First-principles data

Within rev-vdW-DF2, rhombohedral OsCl$_{2}$F$_{6}$ (R-3) is found to have a spin polarization ratio near the Fermi energy of 97.99 % and a maximum site-projected spin moment of 1.582 Bohr magnetons.
Within HSE06, monoclinic Ni$_{2}$MoTe$_{6}$ (C2/m) (remark: not the ground state) is found to have a spin polarization ratio near the Fermi energy of 48.14 %.